Simulation summary

[r2SCAN+U] TlInNpCl6 (P4_2nm): fully spin-polarised energy range at the top of the valence band = 0.31 eV, opposite-spin conduction band edge above the CBM = 0.72 eV
[r2SCAN+U] lukechangite Na3Ce2(CO3)4F: fully spin-polarised energy range at the top of the valence band = 1.57 eV, opposite-spin conduction band edge above the CBM = 0.89 eV
[r2SCAN+U] Cs2CaMnF6 (Fm-3m): fully spin-polarised energy range at the top of the valence band = 2.71 eV, opposite-spin conduction band edge above the CBM = 0.43 eV
[r2SCAN+rVV10] Rb4Ac3NpTe8 (R-3m): fully spin-polarised energy range at the top of the valence band = 0.63 eV, opposite-spin conduction band edge above the CBM = 0.14 eV
[r2SCAN] La3RhO7 (Cmcm): fully spin-polarised energy range at the top of the valence band = 0.35 eV, opposite-spin conduction band edge above the CBM = 1.33 eV
[r2SCAN+U] Mn2FeAlO6 (P1): fully spin-polarised energy range at the top of the valence band = 1.44 eV, opposite-spin conduction band edge above the CBM = 2.32 eV
[r2SCAN+U] Cs3Ba2PuO6 (C2/m): fully spin-polarised energy range at the top of the valence band = 0.75 eV, opposite-spin conduction band edge above the CBM = 0.39 eV
[r2SCAN] Y3CmV4O16 (C222): fully spin-polarised energy range at the top of the valence band = 0.80 eV, opposite-spin conduction band edge above the CBM = 0.05 eV
[r2SCAN+U] MgCrP4O12 (C2/c): fully spin-polarised energy range at the top of the valence band = 3.51 eV, opposite-spin conduction band edge above the CBM = 1.27 eV
[r2SCAN+U] Rb2NaPuBr5 (Cmc2_1): fully spin-polarised energy range at the top of the valence band = 3.90 eV, opposite-spin conduction band edge above the CBM = 0.34 eV
[r2SCAN+U] BaPuCl5 (C2/c): fully spin-polarised energy range at the top of the valence band = 1.59 eV, opposite-spin conduction band edge above the CBM = 1.65 eV
[r2SCAN+U] Li2Mn5(PO4)4 (P-1): fully spin-polarised energy range at the top of the valence band = 0.08 eV, opposite-spin conduction band edge above the CBM = 0.12 eV
[r2SCAN+rVV10] C4H14MnN8O6 (P-1): fully spin-polarised energy range at the top of the valence band = 1.59 eV, opposite-spin conduction band edge above the CBM = 0.02 eV
[r2SCAN+U] Ag2CuP4O12 (C2/c): fully spin-polarised energy range at the top of the valence band = 0.00 eV, opposite-spin conduction band edge above the CBM = 1.67 eV
[r2SCAN+U] Cs3PuF7 (Cm): fully spin-polarised energy range at the top of the valence band = 1.17 eV, opposite-spin conduction band edge above the CBM = 0.92 eV
[r2SCAN+rVV10] Rb2AcNpSe4 (P2/m): fully spin-polarised energy range at the top of the valence band = 1.61 eV, opposite-spin conduction band edge above the CBM = 0.28 eV